DFT results

amorphous InGaZnO4 of low density (4.75 g/cm³), Ga atom (bonded to 4 O; 3.17 Å from the defect) at interstitial H (charge -1; as H on metal; nearest metals In at 1.9 Å, In at 1.9 Å, Ga at 3.2 Å, Ga at 3.2 Å and Zn at 3.3 Å) by LAK on r²SCAN geometries (remark: such values missed their lab check; a learned potential made the glass; usually not the lowest form at this charge; includes a lasting rearrangement of the glass) → ⁷¹Ga QCC (C_Q) -12.8 MHz